Computed values

1. GeO2 (P42/mnm), migration of the bromine interstitial, rutile, 1- charge state: HSE06 E_mig for 3D diffusion 1.04 eV
2. ZnS (F-43m), migration of the helium interstitial, zinc-blende, neutral charge state: HSE06 E_mig for 3D diffusion 0.68 eV
3. ZrO2 (P42/nmc), migration of the hydrogen interstitial, tetragonal, 1- charge state: HSE06 E_mig for 3D diffusion 1.07 eV
4. GaAs, migration of the carbon interstitial, zinc-blende, neutral charge state, unpaired electrons: 2: RPA+ on HSE06's orbitals (remark: The search reached its limit of time before it had tried every likely hop, so a lower path is likelier than usual; If the spin changes on the way, to 0 unpaired electrons, the barrier in r2SCAN could be as low as 0.86 eV; If the spin changes on the way, to 0 unpaired electrons, the barrier in HSE06 could be as low as 0.87 eV) barrier to long-range migration in 3D 1.12 eV
5. BAs, migration of the gold interstitial, zinc-blende, 1+ charge state: HSE06 (remark: this method missed its lab check) barrier to long-range migration in 3D 0.74 eV
6. CdO (Fm-3m), Cd migration by the interstitial mechanism, charge: 2, path: the easiest: r2SCAN on a learned potential's paths Em 0.03 eV
7. LaRh2Ge2 (I4/mmm), migration of the germanium interstitial, path: the easiest: r2SCAN on a learned potential's paths Em 0.40 eV
8. Ta (Im-3m), vacancy-mediated rhenium diffusion on the tantalum sublattice, bcc: r2SCAN E_mig for 3D diffusion 2.14 eV, energy at the top of the highest solute-atom jump 2.14 eV, activation energy of the diffusion coefficient 4.98 eV, formation energy of a vacancy 3.05 eV, solute–vacancy binding energy Eb (Eb > 0 for attraction) 0.21 eV
9. AlN, vacancy-mediated zirconium diffusion on the aluminum sublattice, wurtzite, 2- charge state: RPA+ on r2SCAN's orbitals (remark: this method missed its lab check) barrier to long-range migration in 3D 3.06 eV
10. LaAlO3, vacancy-mediated nitrogen diffusion on the oxygen sublattice, rhombohedral, 1+ charge state: HSE06 (remark: this method missed its lab check) barrier to long-range migration in 3D 1.21 eV
11. SiC, migration of the gold interstitial, 4H, 1+ charge state: RPA+ on r2SCAN's orbitals (remark: this method missed its lab check) migration energy within the (0 0 1) plane 0.79 eV
12. ZnO (P63mc), migration of the aluminum interstitial, wurtzite, 3+ charge state: HSE06 (remark: In r2SCAN a form with the displaced host atom further from the guest, or the host further rearranged, lies up to 0.3 eV below the lowest compact form) migration barrier within the (0 0 1) plane 1.65 eV